1. Bi2Zn2NaRb (space group P-3m1): r²SCAN+D4 (remark: doubtful: it includes the strain energy of another functional's geometry) formation energy -0.30 eV per atom
2. LuNbO4 (space group F-43m): r2SCAN formation energy -3.13 eV per atom
3. Ga3PtSc2 (space group P3m1): PBEsol formation energy -0.84 eV per atom
4. AlPS2TeSe (space group P1), 2 + 2 superlattice: PBEsol formation energy -0.37 eV per atom
5. Y3Zn2Ga (space group P4/mmm): SevenNet-0 (machine-learned potential) formation energy -0.47 eV per atom
6. thallium lead iodide (TlPbI3) (space group R-3): PET-OMat-S (machine-learned potential) formation energy -0.79 eV per atom
7. SrSnSO6 (space group P312): r2SCAN formation energy -1.75 eV per atom
8. MnMo2S2Se4 (space group P3m1): r²SCAN+rVV10 (remark: not the ground state) formation energy -0.71 eV per atom
9. L12 PbPt3: WC formation energy -0.05 eV per atom
10. Al2AuLiS4 (space group I-4): vdW-DF-cx formation energy -1.10 eV per atom
11. wurtzite beryllium sulfide: PET-OMat-S (machine-learned potential) formation energy -1.08 eV per atom [measured: BeS (zincblende, F-43m): formation enthalpy -56 kcal/mol (298.15 K, solution calorimetry)]
12. MoK2Br6 (space group R-3): r²SCAN+rVV10 formation energy -1.49 eV per atom
13. LaYPt2B2N2 (space group P4mm): LDA formation energy -1.32 eV per atom
14. SnGa2CdAs4 (space group I-42m): LDA (remark: doubtful: it includes the strain energy of another functional's geometry) formation energy -0.18 eV per atom
15. Sn2TiTe6 (space group C2/m): HSE06 (remark: doubtful: it includes the strain energy of another functional's geometry) formation energy -0.28 eV per atom
16. CuW (space group P6_3/mmc): TM formation energy 1.25 eV per atom
17. magnesium hexafluorotitanate (MgTiF6) (space group Fm-3m): PBEsol formation energy -3.51 eV per atom
18. InSrSiH (space group P3m1): RPA@r²SCAN formation energy -0.34 eV per atom
19. SnGeSe3 (space group P2_1/c): r²SCAN+rVV10 formation energy -0.37 eV per atom
20. chalcopyrite copper aluminum diselenide: MACE-MPA-0 (machine-learned potential) formation energy -0.64 eV per atom
21. Al2Cu4NbTi (space group Pmm2): LDA (remark: doubtful: it includes the strain energy of another functional's geometry) formation energy -0.13 eV per atom
22. In3AuPd2 (space group P-3m1): SevenNet-0 (machine-learned potential) formation energy -0.37 eV per atom
23. VTiS4 (space group P2/m): LDA (remark: doubtful: it includes the strain energy of another functional's geometry) formation energy -1.19 eV per atom
24. Si3P4 (space group Fd-3m): PBEsol formation energy -0.05 eV per atom